DFT results

Crystal  Symmetry  Theory  Result
LaCuAsP  I4/mmm  r²SCAN  mean Bader charge (La) 1.61 e; mean Bader charge (Cu) 0.19 e; mean Bader charge (As) -0.61 e; mean Bader charge (P) -1.20 e
V4Cr2Ge3C3  C2/c  r²SCAN  mean Bader charge (V) 1.30 e; mean Bader charge (Cr) 1.01 e; mean Bader charge (Ge) -0.71 e; mean Bader charge (C) -1.70 e
MgSb2Te4  C2/m  r²SCAN+rVV10  mean Bader charge (Mg) 1.61 e; mean Bader charge (Sb) 0.67 e; mean Bader charge (Te) -0.74 e
Y2IrSi3  Fmmm  r²SCAN  mean Bader charge (Y) 1.77 e; mean Bader charge (Ir) -2.27 e; mean Bader charge (Si) -0.43 e
AmCl5  P-1  r²SCAN+rVV10  mean Bader charge (Am) 2.03 e; mean Bader charge (Cl) -0.41 e
ordered Cd0.5Zn0.5Te  I-42d  r²SCAN+rVV10  mean Bader charge (Cd) 0.60 e; mean Bader charge (Zn) 0.61 e; mean Bader charge (Te) -0.60 e
Rb2MoO2F4  Ama2  r²SCAN  mean Bader charge (Rb) 0.92 e; mean Bader charge (Mo) 2.95 e; mean Bader charge (O) -0.92 e; mean Bader charge (F) -0.74 e
LaAu2Zn6  P4/mmm  r²SCAN  mean Bader charge (La) 1.71 e; mean Bader charge (Au) -1.08 e; mean Bader charge (Zn) 0.08 e
HfTaFeCo  F-43m  r²SCAN  mean Bader charge (Hf) 1.42 e; mean Bader charge (Ta) 0.72 e; mean Bader charge (Fe) -1.08 e; mean Bader charge (Co) -1.06 e
Sr3MnSn2O9  P-3m1  r²SCAN+U  mean Bader charge (Sr) 1.63 e; mean Bader charge (Mn) 2.06 e; mean Bader charge (Sn) 2.62 e; mean Bader charge (O) -1.36 e
ScZrTiAl  P4/nmm  r²SCAN  mean Bader charge (Sc) 1.01 e; mean Bader charge (Zr) -0.20 e; mean Bader charge (Ti) 0.58 e; mean Bader charge (Al) -1.39 e
Mg2FeV3O11  P-1  r²SCAN+U  mean Bader charge (Mg) 1.77 e; mean Bader charge (Fe) 1.99 e; mean Bader charge (V) 2.32 e; mean Bader charge (O) -1.14 e